First-principles data

Formula  System  Functional  Remark  Common logarithm of the forward reaction rate coefficient (per second, from the adsorbed state) at 250 °C  log10 of the probability of reaction per gas-surface collision at 250 °C
amorphous HfO<sub>2</sub> film surface with an areal OH density of 6.7/nm²  reaction O-H* + Hf(NMe2)4 → O-Hf(NMe2)3* + HNMe2 (Hf(NMe2)4 = tetrakis(dimethylamido)hafnium) at a full inhibitor layer of (dimethylamino)dimethyl(3,3,3-trifluoropropyl)silane (bound by SiMe2(C2H4CF3)(NMe2) + H* → SiC5H10F3* + C2H7N; 1.7 per nm²), less one molecule per cell,, 1.19 nm² slab cell, gas phase at 10 Pa  transition-state theory on ωB97M-V//r2SCAN+rVV10  not checked against measurements; from a constrained structure, not a true saddle; one patch of a glass that a learned potential made; the true top may be higher; with estimated vibrations  9.3  -0.4